Calculated properties

[HSE06+D3] tetragonal AgCuHgSnTe4 (space group #82): formation energy = -0.2 eV/atom
[r2SCAN+rVV10] Bi6SeO12 (space group R-3): density = 8.97 g/cm³, energy above competing phases = 92 meV/atom, cohesive energy = 3.93 eV/atom